| Compound | Symmetry | System | Functional | Result |
|---|---|---|---|---|
| Cs8 S2 Se1 Te1 | No. 12 | - | MACE-MPA-0 (machine-learned potential) | VRH shear modulus G 6.97 GPa; polycrystalline Young's modulus (Hill) 18.26 GPa; frequency of the highest optical mode at Γ in the computed cell 117.4 cm-1; mixing enthalpy with respect to R-3m Cs<sub>4</sub>SSe and R-3m Cs<sub>4</sub>STe 0.945 meV atom⁻¹; polycrystalline Poisson's ratio ν (Hill average) 0.309; polycrystalline P-wave velocity 2.631 km/s |
| Ca1 Nb2 Pt2 | No. 69 | - | HSE06 | mean density of states in a window of roughly ±0.4 eV centred on E<sub>F</sub> 0.736 states/eV per atom |
| (11-20)-oriented Ba1 F6 Re1 surface | No. 166 | 3.7 Å thick layer | HSE06 | ionization potential (IP) 6.64 eV |
| (110)-oriented half-Heusler MgPdSb surface | - | 15.5 Å thick layer | r2SCAN | ⟨d<sub>NN</sub>⟩ 2.674 Å; distance between the top and bottom atomic planes of the slab 13.50 Å; closest atom–atom distance 2.581 Å |